Computed values

zinc blende AlN with Ca on 16.7% of the cation sites and Ge on 16.7% of the cation sites, stress-free, one quasi-random Al32Ca8Ge8N48 cell by r2SCAN+rVV10 (remark: not checked against measurements) => lattice constant a 4.514 Å
In-Zn-O in the amorphous phase (In:Zn at. ratio 1:1), Zn atom (bonded to 4 O; 3.83 Å from the defect) at interstitial H (charge -1; as H on metal; nearest metals In at 1.8 Å, In at 1.9 Å, Zn at 2.9 Å, Zn at 3.0 Å and Zn at 3.2 Å) by r2SCAN meta-GGA (remark: such values missed their lab check; a learned potential made the glass; usually not the lowest form at this charge) => quadrupole coupling C_Q of ⁶⁷Zn 26.7 MHz, field-gradient asymmetry η 0.42
threefold-coordinated Si atom with one dangling bond and three O neighbours, near the interface between SiO₂ and Si₀.₇₅Ge₀.₂₅(001) strained to the Si lattice, 3.6 Å into the amorphous SiO2 from interface 2, total charge 0, reaction: Si• + H2S → Si-SH + H by RPBE (remark: one path at one site in one model; no saddle lies above both ends; not checked against measurements) => forward barrier 0.27 eV, reverse barrier 0.00 eV
clean GaAs(110), etch step *AsH + HCl(g) → Cl (on 1 Ga) + *AsH-H (HCl splitting its H-Cl bond; once the site has reacted with 1 HCl), 1.35 nm² cell by r2SCAN+rVV10 (remark: its k-points omit Γ, so the gap may be too wide) => calculated gap of the thin slab with its surface states (before the step) 1.70 eV, calculated gap of the thin slab with its surface states (at the transition state) 1.71 eV, calculated gap of the thin slab with its surface states (with the products adsorbed) 1.70 eV
bare Pt(111), reaction Ta(NMe2)5 → Ta(NMe2)4* + NMe2* (dissociative adsorption), 1.07 nm² cell by rev-vdW-DF2//r2SCAN+rVV10 (remark: not checked against measurements; a structure isn't fully relaxed; its electronic state is in doubt) => reaction energy (from the separated reactants to the product, at the best site found) -2.38 eV
ZnO (P63mc) with B on 1.39% of the Zn sites (5.9×10²⁰ cm⁻³), periodic array of neutral dopants, at the undoped r2SCAN lattice, no spin-orbit coupling by LAK on r2SCAN geometries (remark: the same calculation in HSE06 missed its lab check) => Fermi level above the valence band edge 2.273 eV, rise of the absorption edge 0.899 eV, optical effective mass of the electrons 0.401 m_e, unscreened plasma energy 1.42 eV
cubic Y2O3 (Ia-3), Hf on Y's site next to interstitial O, in its lowest form at each charge by DD-r2SCAN (remark: the supercell may bias an open shell's anisotropy; unreliable, as a carrier is only weakly bound; not checked against measurements) => slope of the formation energy with tensile biaxial strain in the (001) plane (charge -2, Fermi level at the valence band top, minimum over orientations) -36 meV/%, slope of the formation energy with tensile biaxial strain in the (001) plane (charge -2, Fermi level at the valence band top, maximum over orientations) -32 meV/%, slope of the formation energy with tensile strain under uniaxial stress along [110] (charge -2, Fermi level at the valence band top, minimum over orientations) -32 meV/%, slope of the formation energy with tensile strain under uniaxial stress along [110] (charge -2, Fermi level at the valence band top, maximum over orientations) 3 meV/%
AbC CbA-stacked antiparallel heterobilayer of MgCl₂ (top) and SnS₂ (bottom), sites lettered from the bottom, anions in capitals, strained to a common lattice by optB86b-vdW (remark: not checked against measurements) => energy relative to AbC AcB stacking 56.60 meV per unit cell, interlayer spacing between the facing atomic planes 3.654 Å, electrostatic potential step (vacuum above minus below) 53.3 mV
In-Zn-O in the amorphous phase (In:Zn at. ratio 1:5), O atom (bonded to 2 In and 1 Zn; 3.28 Å from the defect) at interstitial H (charge -1; as H on metal; nearest metals Zn at 1.7 Å, Zn at 1.7 Å, Zn at 2.9 Å, Zn at 3.1 Å and Zn at 3.2 Å) by LAK on r2SCAN geometries (remark: such values missed their lab check; a learned potential made the glass; usually not the lowest form at this charge) => quadrupole coupling C_Q of ¹⁷O 4.34 MHz
α-cristobalite SiO₂(101) in reconstructed form, with surface NH₂, after F substitution of 1.2 NH₂ per nm², 1.63 nm² cell by r2SCAN+rVV10 (remark: from a provisional projection; the surface is metastable, as it has a lower form) => mean ICOHP of the intact back bonds to O before the modification (surface Si bonded to 1 F of the added atoms) -8.89 eV, mean ICOHP of the intact back bonds to O after the modification (surface Si bonded to 1 F of the added atoms) -9.18 eV
trimolybdenum silicide (Mo₃Si) (No. 223), Cr3Si-type structure, in tension along [100], other stresses relaxed by r2SCAN meta-GGA => strain energy (at 15% tensile strain) 287.4 meV/atom, strain energy (at 17.5% tensile strain) 364.9 meV/atom
Si-doped InAlP₂ (P-4m2, 3.12% of Al sites substituted, 3.4×10²⁰ cm⁻³), ordered alloy, periodic array of neutral dopants, at the undoped r2SCAN lattice, no spin-orbit coupling by TASK on r2SCAN geometries (remark: not checked against measurements) => Fermi level above the conduction band edge (undoped host with as many electrons in rigid bands) 0.064 eV, density of states at the Fermi level (undoped host with as many electrons in rigid bands) 2.7e+21 per eV per cm³